cubic CoSi (100) on a tetragonal CdZnTe2 (001) [zincblende (100)] substrate / r2SCAN+rVV10 with HSE06 band edges (remark: this method failed a lab check: a barrier's change between two metals on one substrate) / electron barrier 0.826 eV / hole barrier 0.703 eV
P4/nmm BiOF(001) on Fd-3m Si(110), fit 2 / r2SCAN+rVV10 / work of separation 0.929 J/m² / shortest distance across 1.68 Å / interface dipole -1.43 eV
Pm-3m Mg3NF3(100) on Cmce LaOS(201) / r2SCAN+rVV10 with HSE06 band edges / valence offset (film less substrate) -1.40 eV / conduction offset (film less substrate) 1.57 eV
monolayer SrFI stacked on monolayer GeS / r2SCAN+rVV10 with HSE06 band edges / electron barrier from the lower sheet into the upper 1.28 eV
film of NiSi on Si (001) / r2SCAN with HSE06 band edges / electron barrier 0.573 eV / hole barrier 0.546 eV [experiment: NiSi on Si: Schottky barrier for electrons = 0.65 eV (without dopant segregation), Schottky barrier for holes = 0.39 eV (p-type)]
bilayer ZrNbS4 / r2SCAN+rVV10 / normal stiffness 71.0 GPa/nm / shear stiffness 21.0 GPa/nm / gap between the layers' outermost nuclei 2.90 Å
cubic VN (100) on a half-Heusler ZrCoBi (100) substrate / r2SCAN+rVV10 with HSE06 band edges (remark: this method failed a lab check: a barrier's change between two metals on one substrate) / electron barrier 0.673 eV / hole barrier 0.623 eV
Fe5SiB2 in I4/mcm, u: 6.6, j: 1.05, double counting: fixed, kelvin: 600 / r2SCAN+DMFT at 600 K with U = 6.6 eV, J = 1.05 eV and a fixed double counting / magnetic ions' share of the states at the poorer edge of the gap by DMFT, taken as 0 if there is no gap or a wide band sets it 0.00 %
tetragonal YSi2 (001)/trigonal BaMg2P2 (10-11) junction / r2SCAN+rVV10 / shortest distance across 2.28 Å / interface dipole 1.94 eV
monolayer HfSe3 stacked on monolayer SnSe2 / HSE06 with r2SCAN's spin-orbit shift / computed lower sheet's gap 1.45 eV / computed upper sheet's gap 1.05 eV
Im-3m Nb(110) on P6/mmm TaB2(10-11) / r2SCAN+rVV10 / work of separation 4.12 J/m² / shortest distance across 2.22 Å / contact potential 0.206 eV
Pm-3m KTaO3(110) on Pnma Sb2Se3(100) / r2SCAN+rVV10 with HSE06 band edges / valence offset (film less substrate) -1.67 eV / conduction offset (film less substrate) 0.418 eV
hexagonal WC (11-20)/orthorhombic SrCO3 (001) junction, lattice match 3 / r2SCAN+rVV10 (remark: this method failed a lab check: work of separation) / work of separation 0.725 J/m²
film of InSe (0001) (P6_3/mmc) on zircon-type TbPO4 (100) / r2SCAN+rVV10 with HSE06 band edges (remark: 4f levels left out) / valence offset (film less substrate) 3.09 eV / conduction offset (film less substrate) -3.70 eV
film of Gd3Si5 on Ge (111) / r2SCAN meta-GGA / interface energy -0.419 J/m²
chalcopyrite AlAgTe2 / HSEsol / net magnetic moment 0.00 μB per atom
cubic LiBr (100)/cubic RbF (100) junction, lattice match 2 / r2SCAN+rVV10 / work of separation 0.276 J/m² / shortest distance across 1.76 Å / interface dipole 1.54 eV
Nb6FeAl in Pm-3 / rev-vdW-DF2 / formation energy -0.12 eV per atom
In5TlS6 in P2_1/m / an estimate of the branch point (r2SCAN) / height of the branch point above the valence-band top 0.52 eV
orthorhombic Al2TiO5 (010)/rhombohedral GeTe (11-20) junction / r2SCAN+rVV10 / work of separation 0.366 J/m² / shortest distance across 2.04 Å / interface dipole 0.0209 eV
α2-Ti3Al (0001)/orthorhombic LaYO3 (110) junction / r2SCAN+rVV10 (remark: this method failed a lab check: work of separation) / work of separation 2.09 J/m²
hexagonal Nb3Se4 (10-10)/tetragonal Ba2OTe (001) junction / r2SCAN+rVV10 / shortest distance across 2.80 Å / interface dipole 1.03 eV
monolayer HfS2 stacked on monolayer MoSe2 / HSE06 with r2SCAN's spin-orbit shift / computed lower sheet's gap 1.79 eV / computed upper sheet's gap 2.01 eV
MAX-phase V2GaC (0001)/cubic YPd3 (111) junction / r2SCAN+rVV10 / work of separation 4.23 J/m² / shortest distance across 2.69 Å / contact potential 0.749 eV